DFT results

At the r2SCAN+rVV10 level, one Ar atom on free-standing monolayer 1H-MoS2 with a vacancy of one Mo and three of its S neighbours (cut from the upper face) (remark: the defect has reconstructed, with an atom moved to another site) shows a ZPE corr. at the pass-through TS vs. free gas of 0.024 eV.